formula  symmetry  functional  remark  result
tetragonal ordered Ga0.8Al0.2Sb  I-4m2  PET-MAD-S 1.6 (machine-learned potential)  -  shear modulus (VRH average) 27.53 GPa; Young's modulus E in the Hill approximation 69.56 GPa; C11 90.97 GPa; C12 18.89 GPa; C13 36.85 GPa; C33 74.17 GPa
CsCl-type ScAl  -  PET-OMAD-S (machine-learned potential)  -  shear modulus (VRH average) 43.71 GPa; Young's modulus E in the Hill approximation 109.7 GPa; C11 92.82 GPa; C12 65.12 GPa; C44 89.63 GPa; ν_VRH 0.254
trigonal NbSi4C5  P3m1  PET-OMat-S (machine-learned potential)  -  shear modulus (VRH average) 106.8 GPa; Young's modulus E in the Hill approximation 271.6 GPa; C11 401.1 GPa; C12 90.33 GPa; C13 87.19 GPa; C33 447.9 GPa
orthorhombic TiMoSi2  Pmm2  MACE-MPA-0 (machine-learned potential)  doubtful: it relaxed to a cell whose proportions differ from the given one's by over 8%  shear modulus (VRH average) 60.92 GPa; Young's modulus E in the Hill approximation 163.8 GPa; ν_VRH 0.344; longitudinal wave velocity of the polycrystalline aggregate 6.643 km s⁻¹; transverse elastic wave velocity in the polycrystal 3.238 km s⁻¹; Debye temperature from elastic constants 446.3 K
hexagonal ordered Ge0.75Sn0.25  P-6m2  MACE-MPA-0 (machine-learned potential)  -  shear modulus (VRH average) 28.01 GPa; Young's modulus E in the Hill approximation 72.74 GPa; C11 101.2 GPa; C12 45.96 GPa; C13 34.73 GPa; C33 108.5 GPa
α-NaAlO2  R-3m  GGA-PBEsol  -  shear modulus (VRH average) 99.39 GPa; Young's modulus E in the Hill approximation 239.5 GPa; C11 329.1 GPa; C12 85.34 GPa; C13 38.78 GPa
monoclinic Cs4P2S5  Cm  PET-OMat-S (machine-learned potential)  -  shear modulus (VRH average) 4.17 GPa; Young's modulus E in the Hill approximation 11.34 GPa; ν_VRH 0.361; longitudinal wave velocity of the polycrystalline aggregate 2.540 km s⁻¹; transverse elastic wave velocity in the polycrystal 1.185 km s⁻¹; Debye temperature from elastic constants 117.8 K
cubic ordered Sn0.5Si0.5O2  F-43m  GGA-PBE  -  shear modulus (VRH average) 22.26 GPa; Young's modulus E in the Hill approximation 62.34 GPa; C11 118.8 GPa; C12 96.68 GPa; C44 35.46 GPa
orthorhombic Al5P2As2Sb  Imm2  PET-MAD-S 1.6 (machine-learned potential)  -  shear modulus (VRH average) 39.33 GPa; Young's modulus E in the Hill approximation 98.97 GPa; ν_VRH 0.258; empirically predicted hardness H_V 5.939 GPa; longitudinal wave velocity of the polycrystalline aggregate 5.989 km s⁻¹; transverse elastic wave velocity in the polycrystal 3.419 km s⁻¹
trigonal PbAs2O6  P-31m  vdW-DF  -  shear modulus (VRH average) 46.74 GPa; Young's modulus E in the Hill approximation 120.7 GPa; C11 213.9 GPa; C12 85.65 GPa; C13 50.02 GPa
trigonal Sn2C3Si3  P3m1  MACE-MPA-0 (machine-learned potential)  -  shear modulus (VRH average) 25.37 GPa; Young's modulus E in the Hill approximation 66.89 GPa; C11 207.6 GPa; C12 80.87 GPa; C13 3.60 GPa; C33 70.86 GPa
trigonal RuPdNiSi6  P3m1  MACE-MPA-0 (machine-learned potential)  -  shear modulus (VRH average) 19.13 GPa; Young's modulus E in the Hill approximation 55.04 GPa; C11 162.6 GPa; C12 131.6 GPa; C13 148.3 GPa; C33 197.6 GPa
LiCuH2  P4/mmm  MACE-MPA-0 (machine-learned potential)  -  shear modulus (VRH average) 39.86 GPa; Young's modulus E in the Hill approximation 99.94 GPa; C11 153.7 GPa; C12 62.35 GPa; C13 28.57 GPa; C33 93.07 GPa
Mo2Si3Ge  Amm2  PET-OMAD-S (machine-learned potential)  -  shear modulus (VRH average) 150.1 GPa; Young's modulus E in the Hill approximation 358.1 GPa; ν_VRH 0.193; longitudinal wave velocity of the polycrystalline aggregate 7.468 km s⁻¹; transverse elastic wave velocity in the polycrystal 4.608 km s⁻¹; Debye temperature from elastic constants 633.2 K
CdPbSeTe  R3m  MACE-MPA-0 (machine-learned potential)  -  shear modulus (VRH average) 14.89 GPa; Young's modulus E in the Hill approximation 39.49 GPa; C11 60.45 GPa; C12 32.67 GPa; C13 25.59 GPa; C33 53.15 GPa
orthorhombic Mn2PtNi  Pmmm  PET-OMat-S (machine-learned potential)  -  shear modulus (VRH average) 56.26 GPa; Young's modulus E in the Hill approximation 148.7 GPa; ν_VRH 0.321; longitudinal wave velocity of the polycrystalline aggregate 4.394 km s⁻¹; transverse elastic wave velocity in the polycrystal 2.255 km s⁻¹; Debye temperature from elastic constants 314.7 K
rhombohedral ordered Ga0.5Al0.5Sb  R3m  LDA  -  shear modulus (VRH average) 33.29 GPa; Young's modulus E in the Hill approximation 83.41 GPa; C11 106.2 GPa; C12 34.22 GPa; C13 28.29 GPa
rhombohedral In5Ga2P4As3  R3m  GFN1-xTB (tight binding)  -  shear modulus (VRH average) 20.58 GPa; Young's modulus E in the Hill approximation 55.68 GPa; C11 92.06 GPa; C12 46.33 GPa; C13 44.13 GPa; C33 115.9 GPa
trigonal GaB2PAs2  P3m1  MACE-MPA-0 (machine-learned potential)  -  shear modulus (VRH average) 50.07 GPa; Young's modulus E in the Hill approximation 128.6 GPa; C11 167.3 GPa; C12 57.12 GPa; C13 58.92 GPa; C33 212.1 GPa
monoclinic PtPdTe2Se2  Pm  MACE-MPA-0 (machine-learned potential)  -  shear modulus (VRH average) 21.89 GPa; Young's modulus E in the Hill approximation 58.04 GPa
rhombohedral YSc4N5  R-3m  PET-MAD-S 1.6 (machine-learned potential)  -  shear modulus (VRH average) 154.0 GPa; Young's modulus E in the Hill approximation 360.1 GPa; C11 381.0 GPa; C12 81.60 GPa; C13 76.58 GPa; C33 401.4 GPa
orthorhombic Na2CdSe2  Ibam  PET-OMat-S+D3(BJ) (machine-learned potential)  -  shear modulus (VRH average) 11.37 GPa; Young's modulus E in the Hill approximation 29.91 GPa; ν_VRH 0.315; longitudinal wave velocity of the polycrystalline aggregate 3.181 km s⁻¹; transverse elastic wave velocity in the polycrystal 1.654 km s⁻¹; Debye temperature from elastic constants 187.8 K
zinc-blende SiGe  F-43m  GGA-PBEsol  -  shear modulus (VRH average) 57.49 GPa; Young's modulus E in the Hill approximation 139.5 GPa; C11 138.3 GPa; C12 52.41 GPa; C44 69.90 GPa
trigonal ZnHgSeTe  P3m1  GGA-PBE  doubtful  shear modulus (VRH average) 16.29 GPa; Young's modulus E in the Hill approximation 43.33 GPa; C11 63.89 GPa; C12 34.24 GPa; C13 26.07 GPa; C33 82.01 GPa
tetragonal BAlP2  P-4m2  MACE-MPA-0+D3(BJ) (machine-learned potential)  -  shear modulus (VRH average) 42.15 GPa; Young's modulus E in the Hill approximation 108.2 GPa; C11 128.6 GPa; C12 31.21 GPa; C13 72.11 GPa; C33 181.3 GPa
tetragonal HgSnS2  P4/mmm  MACE-MPA-0 (machine-learned potential)  -  shear modulus (VRH average) 17.30 GPa; Young's modulus E in the Hill approximation 46.79 GPa; ν_VRH 0.353; longitudinal wave velocity of the polycrystalline aggregate 3.336 km s⁻¹; transverse elastic wave velocity in the polycrystal 1.592 km s⁻¹; Debye temperature from elastic constants 186.6 K
Au3Ag3Sn2  Pmm2  PET-OMAD-S (machine-learned potential)  -  shear modulus (VRH average) 13.76 GPa; Young's modulus E in the Hill approximation 39.45 GPa
orthorhombic HfNbSi4  Amm2  PET-OMAD-S (machine-learned potential)  -  shear modulus (VRH average) 87.67 GPa; Young's modulus E in the Hill approximation 218.9 GPa
MgCu3O4  Pm  SevenNet-l3i5 (machine-learned potential)  -  shear modulus (VRH average) 15.19 GPa; Young's modulus E in the Hill approximation 43.13 GPa
cubic TiSiO4  F-43m  LDA+U  -  shear modulus (VRH average) 23.50 GPa; Young's modulus E in the Hill approximation 65.98 GPa; C11 135.1 GPa; C12 104.3 GPa; C44 31.20 GPa
SnSi3  R-3m  MACE-MPA-0 (machine-learned potential)  -  shear modulus (VRH average) 30.63 GPa; Young's modulus E in the Hill approximation 80.38 GPa; C11 120.4 GPa; C12 60.27 GPa; C13 42.42 GPa; C33 113.3 GPa
orthorhombic HfNbGe4  F222  PET-MAD-S 1.6 (machine-learned potential)  -  shear modulus (VRH average) 92.25 GPa; Young's modulus E in the Hill approximation 221.6 GPa; ν_VRH 0.201; longitudinal wave velocity of the polycrystalline aggregate 5.159 km s⁻¹; transverse elastic wave velocity in the polycrystal 3.154 km s⁻¹; Debye temperature from elastic constants 405.1 K